Computed values

* bixbyite In2O3 [Ia-3, #206], substitutional Pd on the In site (Pd_In), charge 0, spin 1/2, on the In site with 6 O at a mean 2.18 Å, about Ci symmetry, nucleus: In with 6 O at 2.12 to 2.23 Å, 3.81 Å from the atom with the most spin, mean of 2 alike: DFT-HSE06 (remark: the isotropic part lacks core polarization) smallest-magnitude principal value of the ¹¹⁵In hyperfine tensor 6.87 MHz, intermediate-magnitude principal value of the ¹¹⁵In hyperfine tensor 7.27 MHz, ¹¹⁵In HFC tensor principal value of greatest magnitude 8.28 MHz